Simulation summary

Formula; Case; Method; Remark; Transition level above valence band of monoclinic HfO2 (0/-2) [eV]
O-deficient site (V_O) with 2 F added, close to the monoclinic HfO2(001)/a-SiO2 interface; 0.6 Å from interface 1 on the amorphous SiO2 side; r²SCAN; "one site in one model; the same calculation in HSE06 missed its lab check"; 4.53